r2SCAN ΔSCF gives a hafnium self-interstitial (Hfᵢ) in baddeleyite-type hafnium oxide (charge +2, atom: Hf with 7 O at 2.05 to 2.26 Å, 4.2 Å from the defect) (remark: such values missed their lab check, which had only other elements; the frozen core may make Hf's shifts 10 to 20% too large) an initial-state contribution to the Hf 4f core-level shift relative to the perfect crystal of 0.53 eV.

r2SCAN predicts that a Ga atom (bonded to 4 O; 2.06 Å from the defect) at an O vacancy holding one H (charge +1; as H on metal; the missing O was bonded to 2 Ga and 1 Zn; nearest metals Ga at 1.8 Å, Ga at 2.1 Å, Zn at 2.7 Å, In at 3.6 Å and In at 3.9 Å) in reduced-density amorphous InGaZnO₄ (ρ = 5.24 g cm⁻³) (remark: not checked against measurements; a learned potential made the glass; without the cell's charged background, about 0.2 eV higher per unit of positive charge; with the core hole its sign may differ) has an initial-state gallium 1s core-electron binding energy minus its mean value in the film without defects of 0.79 eV and a ΔEB(Ga 1s, initial state) with respect to the same site in the defect-free cell of 0.49 eV.